Computed values

O vacancy decorated with 2 H atoms close to the a-Al₂O₃/bixbyite-In₂O₃(001) interface, 7.3 Å past interface 1 into the bixbyite In₂O₃ | HSE06 (remark: one site in one model; not checked against measurements) | binding energy (positive if bound) relative to 2 separate atoms of interstitial H 7.3 Å into the bixbyite In2O3 (Fermi level at the CBM of bixbyite In2O3): -0.02 eV